## Zn9Au2Y in I41/amd, #141
DFT (r2SCAN) results
average Bader volume of Y: 17.3 Å3
average Bader volume of Au: 21.7 Å3
average Bader volume of Zn: 14.6 Å3

## Rb3Li2PuF9 in P-3m1
r2SCAN+U results
spin splitting between the valence band edges: 0.47 eV
fully spin-polarised energy range at the bottom of the conduction band: 1.00 eV